First-principles data

formula	space group	theory	result
YbCl₂	P3̄m1, No. 164	HSE06+D3	calculated band gap Eg 3.24 eV
(010) NaMnFeO₄ surface	Pmmn, No. 59	r2SCAN	surface energy 0.56 J/m²